First-principles data

* amorphous HfO2 with 6.7 F per nm², Cl atom (bonded to Cl) of intact adsorbed Cl2, coverage 0.84 per nm²: PBEsol ΔSCF on r²SCAN+rVV10 geometries (remark: its lab check passed, but had no case like this; one small patch, and a learned potential made the glass; the surface is metastable, as it has a lower form; less sure, as electrons probably drifted into a level that the hole pulls down) core-level Cl 2p3/2 binding energy (from the vacuum level of the adsorbate-free surface, calibrated to one measured line) 206.28 eV